DFT results

Calculations on Mg2Ge3O8 [C2/m] with r2SCAN with spin-orbit coupling, ΔSCF yield a Stokes shift ΔS for Sb³⁺ ions of 1.27 eV.